Simulation summary

According to PET-OMat-S (machine-learned potential), AlBP$_2$ (No. 156) (-1% biaxial strain in the (0001) plane) has a volume of 16 Å³ per atom.
At the DFT (LDA) level, HfPdS$_4$ (No. 10) shows a volume of 19 Å³ per atom.